First-principles data

Task: estimate the r2SCAN result for LaSc2Co (space group P4/mmm).
Answer: electrons per atom (filled shells, Co 3d) 7.8 and band centre from the Fermi level (filled shells, Co 3d) -2.08 eV

Task: estimate the r2SCAN result for UScPt6 intermetallic (space group P4/mmm, #123).
Answer: electrons per atom (filled shells, U 6d) 3.1, band centre from the Fermi level (filled shells, U 6d) -4.21 eV, electrons per atom (filled shells, U 5f) 2.8, band centre from the Fermi level (filled shells, U 5f) -1.51 eV, electrons per atom (filled shells, Sc 3d) 1.8 and band centre from the Fermi level (filled shells, Sc 3d) -3.27 eV

Q: What does r2SCAN give for Ba3Ga2Sn4 (space group C2/m)?
A: The electrons per atom (filled shells, Ba 5p) is 6.0, the band centre from the Fermi level (filled shells, Ba 5p) is -14.19 eV, the electrons per atom (filled shells, Ga 4s) is 1.3, the band centre from the Fermi level (filled shells, Ga 4s) is -6.49 eV, the electrons per atom (filled shells, Ga 4p) is 2.2 and the band centre from the Fermi level (filled shells, Ga 4p) is -3.34 eV.

Q: What does r2SCAN give for BaScPt2Zn intermetallic (space group I-4m2, #119)?
A: The electrons per atom (filled shells, Zn 3d) is 10 and the band centre from the Fermi level (filled shells, Zn 3d) is -7.33 eV.

Task: estimate the r²SCAN+rVV10 result for KInSiSe2S (space group C2/m).
Answer: electrons per atom (filled shells, Se 4p) 4.7, band centre from the valence band top (filled shells, Se 4p) -2.67 eV, electrons per atom (filled shells, S 3p) 4.6 and band centre from the valence band top (filled shells, S 3p) -3.90 eV

Task: estimate the r²SCAN+rVV10 result for Cs2KScAt6 (space group Fm-3m, #225).
Answer: electrons per atom (filled shells, At 6p) 5.5 and band centre from the valence band top (filled shells, At 6p) -1.30 eV

Task: estimate the r2SCAN result for Ca3YZn4 (space group P4/mmm).
Answer: electrons per atom (filled shells, Y 4d) 2.7, band centre from the Fermi level (filled shells, Y 4d) -1.69 eV, electrons per atom (filled shells, Zn 3d) 10 and band centre from the Fermi level (filled shells, Zn 3d) -7.19 eV

Task: estimate the r²SCAN+rVV10 result for the cesium silver actinium bromide CsAgAcBr5 (space group C2/c, #15).
Answer: electrons per atom (filled shells, Cs 5p) 6.0, band centre from the valence band top (filled shells, Cs 5p) -6.94 eV, electrons per atom (filled shells, Ag 4d) 9.9, band centre from the valence band top (filled shells, Ag 4d) -1.72 eV, electrons per atom (filled shells, Ac 6d) 1.6 and electrons per atom (filled shells, Ac 5f) 0.4

Task: estimate the r²SCAN+rVV10 result for the rubidium cerium palladium sulfide Rb2CePd3S6 (space group Fmmm, #69).
Answer: electrons per atom (filled shells, Rb 4p) 6.0, band centre from the valence band top (filled shells, Rb 4p) -10.30 eV, electrons per atom (filled shells, Ce 5d) 2.2, electrons per atom (filled shells, Ce 4f) 1.0, band centre from the valence band top (filled shells, Ce 4f) -0.84 eV and electrons per atom (filled shells, Pd 4d) 8.8

Task: estimate the r2SCAN result for the manganese rhodium selenide Mn3Rh3Se8 (space group R-3m, #166).
Answer: electrons per atom (filled shells, Mn 3d) 5.3, band centre from the Fermi level (filled shells, Mn 3d) -3.51 eV, electrons per atom (filled shells, Rh 4d) 8.0, band centre from the Fermi level (filled shells, Rh 4d) -2.85 eV, electrons per atom (filled shells, Se 4p) 4.6 and band centre from the Fermi level (filled shells, Se 4p) -3.73 eV

Task: estimate the r2SCAN result for ScAuGe (space group P63mc).
Answer: electrons per atom (filled shells, Sc 3d) 1.9, band centre from the Fermi level (filled shells, Sc 3d) -3.10 eV, electrons per atom (filled shells, Au 5d) 9.5, band centre from the Fermi level (filled shells, Au 5d) -6.21 eV, electrons per atom (filled shells, Ge 4s) 1.5 and band centre from the Fermi level (filled shells, Ge 4s) -9.83 eV

Task: estimate the r²SCAN+rVV10 result for SrPd2Bi2 intermetallic (space group P21/m, #11).
Answer: electrons per atom (filled shells, Pd 4d) 9.4, band centre from the Fermi level (filled shells, Pd 4d) -3.07 eV, electrons per atom (filled shells, Bi 6s) 1.8, band centre from the Fermi level (filled shells, Bi 6s) -11.21 eV, electrons per atom (filled shells, Bi 6p) 3.6 and band centre from the Fermi level (filled shells, Bi 6p) -3.07 eV

Task: estimate the r²SCAN+rVV10 result for Cd(BF4)Br (space group C2/m, #12).
Answer: electrons per atom (filled shells, F 2p) 5.6 and band centre from the valence band top (filled shells, F 2p) -4.42 eV

Task: estimate the r2SCAN result for LaFe3Ga2 intermetallic (space group P6/mmm, #191).
Answer: electrons per atom (filled shells, La 5d) 2.5, band centre from the Fermi level (filled shells, La 5d) -2.47 eV, electrons per atom (filled shells, La 4f) 0.2, band centre from the Fermi level (filled shells, La 4f) -1.66 eV, electrons per atom (filled shells, Fe 3d) 6.7 and band centre from the Fermi level (filled shells, Fe 3d) -2.43 eV

Q: What does r2SCAN give for the thallium silver palladium oxide Tl2Ag2PdO6 (space group C2/m, #12)?
A: The electrons per atom (filled shells, Tl 6s) is 0.9, the band centre from the valence band top (filled shells, Tl 6s) is -5.57 eV, the electrons per atom (filled shells, Tl 6p) is 0.7, the band centre from the valence band top (filled shells, Tl 6p) is -3.73 eV, the electrons per atom (filled shells, Ag 4d) is 9.7 and the band centre from the valence band top (filled shells, Ag 4d) is -2.47 eV.

Q: What does r2SCAN give for HfTi2Ir3 intermetallic (space group P4/mmm, #123)?
A: The electrons per atom (filled shells, Hf 5d) is 3.0, the band centre from the Fermi level (filled shells, Hf 5d) is -3.11 eV, the electrons per atom (filled shells, Ti 3d) is 2.8, the band centre from the Fermi level (filled shells, Ti 3d) is -3.25 eV, the electrons per atom (filled shells, Ir 5d) is 7.9 and the band centre from the Fermi level (filled shells, Ir 5d) is -3.80 eV.